DFT-PBEsol predicts that Li2MnCl4 [Fmmm, No. 69] (-1.5% (001) biaxial strain) has a maximum local spin moment of 4.508 Bohr magnetons.

DFT-PBEsol gives a 2D slab of V2Se3Te (biaxially strained in plane by -2.4%) a maximum local spin moment of 0.840 Bohr magnetons, a strain energy of 13.14 meV per atom and an average in-plane stress (tensile positive) of -2.714 N/m.